Calculated properties

1. rhombohedral Ca4Ag3Bi [R-3m, No. 166]: HSE06 formation energy from the elements -0.46 eV per atom
2. orthorhombic CrSi2 [Fddd, No. 70], neutral V_Cr, 36-atom simulation cell: mBJ theoretical energy gap between occupied and unoccupied states 0.000 eV
3. trigonal Ba2Pt3Zn6 [P31m, No. 157], neutral H_i, 33-atom host supercell, chemical potentials taken from the elemental phases: PBEsol energy of formation -0.32 eV
4. trigonal CoAg(10-10) slab [P-3m1, No. 164], 4.7 Å thin film: HSE06 electronic density of states near the Fermi level (within about 0.2 eV) 0.266 states/eV per atom, spin polarization P close to the Fermi level -8.86 %, maximum site-projected spin moment 2.205 Bohr magnetons
5. tetragonal AuAsO4 [I-4, No. 82]: PBEsol single-crystal elastic constant C33 54.57 GPa, single-crystal elastic constant C44 27.40 GPa, Poisson's ratio (Voigt–Reuss–Hill average) 0.236, longitudinal sound velocity v_l (polycrystalline) 3.745 km s⁻¹, polycrystalline transverse sound velocity 2.202 km s⁻¹, elastic-constant Debye temperature T_D 304.2 K
6. trigonal CoNi6Ge4 [P3m1, No. 156], neutral Ge_i, 33-atom simulation cell: rev-vdW-DF2 (remark: doubtful: the average over energy may be far from the value at the Fermi level itself, and can even change the other way) electronic density of states near the Fermi level (within about 0.4 eV) 0.540 states/eV per atom
7. monoclinic Sc6Au5Ga [C2/m, No. 12], neutral N_i, 36-atom simulation cell: PBEsol electronic density of states near the Fermi level (within about 0.4 eV) 0.737 states/eV per atom
8. TiV2Se6, sheet: WC electronic density of states near the Fermi level (within about 0.4 eV) 0.472 states/eV per atom, spin polarization P close to the Fermi level 49.81 %, maximum site-projected spin moment 1.253 Bohr magnetons